Simulation summary

amorphous Ge<sub>23</sub>In<sub>15</sub>Sb<sub>24</sub>Te<sub>38</sub>
functional: r2SCAN+rVV10
remark: a learned potential made the glass; its conductivities tend to be high
Cahill–Pohl κ<sub>min</sub> at room temperature: 0.31 W/m·K
high-temperature limit of the Cahill-Pohl minimum thermal conductivity: 0.31 W/m·K
longitudinal speed of sound: 2.70 km s⁻¹
transverse sound velocity: 1.47 km s⁻¹

amorphous Ge32S68
functional: r2SCAN+rVV10
remark: a learned potential made the glass; its conductivities tend to be high
Cahill–Pohl κ<sub>min</sub> at room temperature: 0.31 W/m·K
high-temperature limit of the Cahill-Pohl minimum thermal conductivity: 0.32 W/m·K
longitudinal speed of sound: 2.51 km s⁻¹
transverse sound velocity: 1.41 km s⁻¹

amorphous Ge<sub>17</sub>Sb<sub>18</sub>Te<sub>65</sub>
functional: r2SCAN+rVV10
remark: a learned potential made the glass; its conductivities tend to be high
Cahill–Pohl κ<sub>min</sub> at room temperature: 0.25 W/m·K
high-temperature limit of the Cahill-Pohl minimum thermal conductivity: 0.25 W/m·K
longitudinal speed of sound: 2.30 km s⁻¹
transverse sound velocity: 1.22 km s⁻¹

amorphous Ge<sub>39</sub>Te<sub>61</sub>
functional: r2SCAN+rVV10
remark: a learned potential made the glass; its conductivities tend to be high
Cahill–Pohl κ<sub>min</sub> at room temperature: 0.28 W/m·K
high-temperature limit of the Cahill-Pohl minimum thermal conductivity: 0.29 W/m·K
longitudinal speed of sound: 2.47 km s⁻¹
transverse sound velocity: 1.37 km s⁻¹